DFT results

According to HSE, RuCo2GeSi2 in P4mm has a V/N of 12 Å^3/atom.
At the PET-OMat-S (machine-learned potential) level, Ga2Al5As2Sb5 in R3m, no. 160 (uniaxially strained by +2.4% along [0001], zero transverse strain) (remark: without LO-TO splitting) shows a highest optical phonon frequency at Γ of 334 1/cm.
According to PBEsol on HSE06 bands + SOC, ScAlN2 in P-4m2 (-1% biaxial strain in the (110) plane) has a directionally averaged hole mobility at 300 K of 54.84 cm²/(V s), a mean in-plane hole mobility at 300 K (plane of strain) of 64.59 cm²/(V s) and a component of the hole mobility tensor normal to the strained plane at 300 K of 35.34 cm²/(V s).
According to MACE-MPA-0 (machine-learned potential), Ga2Al3Se8 in C2/m, no. 12 has an E_f of -0.6 eV per atom.
According to optB88-vdW, RuNiCuAl3 in P4mm, no. 99 has a D(E) averaged from about 0.2 eV below to about 0.2 eV above EF of 0.384 states/eV per atom.
According to PET-MAD-S 1.6 (machine-learned potential), Pb4SnS4Se in R-3m, no. 166 ((0001)-plane biaxial strain: +2%, cell clamped out of plane) has a lowest optical phonon frequency at Γ (imaginary shown as negative) of -53.09 1/cm.
At the r²SCAN level, Mn6AlGaN2 in Fm-3m shows a D(E) averaged from about 0.2 eV below to about 0.2 eV above EF of 0.579 states/eV per atom, a spin polarization P close to the Fermi level of -53.22 % and a largest local spin magnetic moment μ_spin of 3.048 μB.
According to PET-OMat-S (machine-learned potential), Ta4Zr3TiSi4 in C2/m has a maximum phonon frequency at Γ (simulation cell) of 385.1 1/cm and a mixing enthalpy with respect to I4/mmm TaTiSi and I4/mmm TaZrSi of 8.847 meV per atom.
At the HSE level, Sr2Rh3Zn in R-3m, no. 166 (remark: doubtful: it includes the strain energy of another functional's geometry) shows an E_f of -0.4 eV per atom.
At the GGA-PBEsol level, ordered AlP0.75As0.25 in R3m, no. 160 (under biaxial strain of -1% in the (0001) plane) (remark: without LO-TO splitting) shows a highest optical phonon frequency at Γ of 459 1/cm.
At the r²SCAN level, LiIrSe2 in R-3m, no. 166 shows a lowest optical phonon frequency at Γ (imaginary shown as negative) of 87.80 1/cm.
According to LAK, L21 MnPd2In (under biaxial strain of +1.5% in the (001) plane) has a D(E) averaged from about 0.2 eV below to about 0.2 eV above EF of 0.407 states/eV per atom, a mean magnitude of the group velocity on the Fermi surface of 8.583 10⁵ m/s, a spin polarization P close to the Fermi level of -18.54 % and a largest local spin magnetic moment μ_spin of 4.193 μB. Experimentally, unstrained MnPd2In (cubic, Fm-3m) has an ordered moment of 4.3 μB (for Mn, 4.2 K).
According to r²SCAN, B4PBiSb2 in R3m, no. 160 has a lowest optical phonon frequency at Γ (imaginary shown as negative) of 67.36 1/cm.
According to GGA-PBEsol, Co4Mn3NiB4 in Amm2, no. 38 has a D(E) averaged from about 0.4 eV below to about 0.4 eV above EF of 0.860 states/eV per atom, a spin polarization P close to the Fermi level of -16.31 %, a maximum phonon frequency at Γ (simulation cell) of 582.0 1/cm, a largest local spin magnetic moment μ_spin of 1.765 μB and a mixing enthalpy with respect to Fmmm CoNiB and Fmmm CoMnB of 14.64 meV per atom.
According to HSE, Fe3PdC in Pm-3m has a calculated Eg of 0.0 eV.
According to RPA@r²SCAN, CoAsS4 in C2/m has an E_f of -0.4 eV per atom.
At the PBEsol+DMFT level, La2Mn2O3Te2 in Immm, no. 71 shows a largest local d moment surviving at long times in the paramagnet of 4.771 μB and a highest instantaneous on-site magnetic moment of the d electrons of 4.795 μB.
At the DFT-LDA level, galena (lead(II) sulfide) (uniaxially strained by -1.5% along [110]) shows a calculated Eg of 0.0 eV. As measured, unstrained PbS (galena, Fm-3m) has a band gap of 0.4 eV.
At the MS-PBEl level, Mg2Co3As in R-3m, no. 166 shows an E_f of -0.2 eV per atom.
At the HSE level, NiCrF6 in R-3, no. 148 shows an E_f of -2.6 eV per atom.
At the r²SCAN level, RbK2ScCl6 in R-3, no. 148 (uniaxially strained by +1% along [11-20]) shows a V/N of 32 Å^3/atom.
At the optB88-vdW level, Y6Zn3AlGa2 in Immm (+3.6% uniaxial strain along [001]) shows a D(E) averaged from about 0.4 eV below to about 0.4 eV above EF of 0.671 states/eV per atom.
According to HISS, TaPd in P4/nmm (-1.6% uniaxial strain along [100]) has a V/N of 16 Å^3/atom.
According to rVV10, Ti2Ge in I4/mmm (remark: doubtful: it includes the strain energy of another functional's geometry) has a total energy with respect to the P-62m structure of 29.06 meV per atom.